At the HSE06 level, Y on Hf's site next to interstitial H in HfZrO4 [Pc] (an ordered alloy, in its lowest form at each charge) (remark: not checked against measurements) shows a transition level ε(+/0) measured from the VBM of 0.45 eV, a dε(+1/0)/dP, referenced to the VBM of -7 meV/GPa and a pressure derivative of the (+1/0) level depth below the conduction-band minimum of 18 meV/GPa.
According to DD-r2SCAN, a missing As atom complexed with a substitutional Si impurity at the As site (VAs–SiAs) in gallium monoarsenide (energetically preferred configuration in each charge state) has a transition level ε(2+/0) measured from the VBM of 0.23 eV, a dε(+2/0)/dP, referenced to the VBM of -93 meV/GPa and a pressure derivative of the (+2/0) level depth below the conduction-band minimum of 207 meV/GPa.
According to DD-r2SCAN, a substitutional P impurity at the Si site complexed with a substitutional P impurity at the Si site (PSi–PSi) in sinoite (disilicon dinitride oxide) (energetically preferred configuration in each charge state) (remark: the pair may not be bound; not checked against measurements) has a transition level ε(2+/0) measured from the VBM of 4.27 eV, a dε(+2/0)/dP, referenced to the VBM of 44 meV/GPa and a pressure derivative of the (+2/0) level depth below the conduction-band minimum of 19 meV/GPa.
According to HSE06, a substitutional C impurity at the B site (CB) in cubic boron nitride (net magnetization 0 μB (q = +1), 1 μB (q = 0)) (remark: one charge is never the lowest (negative U)) has a transition level ε(+/0) measured from the VBM of 5.27 eV and a transition level ε(+/0) measured down from the CBM of 0.51 eV.
At the DD-r2SCAN level, interstitial O in MgO [Fm-3m] (net spin 1 μB at charge +1 and 0 μB at charge 0) shows a transition level ε(+/0) measured from the VBM of 1.49 eV and a transition level ε(+/0) measured down from the CBM of 7.13 eV.
According to HSEsol, a substitutional Nb impurity at the Hf site complexed with a substitutional In impurity at the Hf site (NbHf–InHf) in monoclinic hafnium(IV) oxide [P21/c, No. 14] (energetically preferred configuration in each charge state) (remark: not checked against measurements) has a transition level ε(+/0) measured from the VBM of 0.34 eV, a dε(+1/0)/dP, referenced to the VBM of 4 meV/GPa and a pressure derivative of the (+1/0) level depth below the conduction-band minimum of 8 meV/GPa.
According to HSE06, a missing C atom complexed with antisite Si on the C sublattice (VC–SiC) in 4H-carborundum [P63mc, No. 186] (hk configuration on C sites, total magnetic moment 0 μ_B for q = 0 and 1 μ_B for q = -1) has a transition level ε(0/-) measured from the VBM of 2.75 eV and a transition level ε(0/-) measured down from the CBM of 0.39 eV.
According to DD-r2SCAN, a substitutional Ir impurity at the In site (IrIn) in c-diindium trioxide (In site surrounded by 6 O atoms averaging 2.18 Å away, m_tot(q = +2) = 2 μB, m_tot(q = +1) = 1 μB) has a transition level ε(2+/+) measured from the VBM of 1.58 eV and a transition level ε(2+/+) measured down from the CBM of 1.94 eV.